DFT results

Na$_2$SrHgBr$_6$ (space group R3)
functional: r²SCAN+rVV10 shifted to the HSE06 gap
refractive index in the long-wavelength limit: 1.86
high-frequency dielectric constant: 3.44
refractive index at 589 nm: 1.92
static electronic birefringence: 0.010
birefringence at a wavelength of 589 nm: 0.010
V-number: 18